Simulation summary

Ba2SrPbS4 [P2/m]; vdW-DF-cx (remark: doubtful); hole mass (harmonic mean over directions): 0.535 m_e
ScInGa<sub>2</sub>N<sub>4</sub> [P2/m, no. 10], uniaxial strain ε = +1% along [001]; DFT (PBEsol); energy relative to the unstrained cell: 0.846 meV/atom; uniaxial stress, positive in tension: 2.813 GPa